{"formula": "Al(100) (Fm-3m)/Ba5Sb4(100) (Cmce) interface", "xc": "r2SCAN+rVV10", "shortest distance across [Å]": 2.92, "interface dipole [eV]": 0.440}
{"formula": "PbS(100) (Fm-3m)/C(111) (Fd-3m) interface", "xc": "r2SCAN+rVV10", "shortest distance across [Å]": 1.85}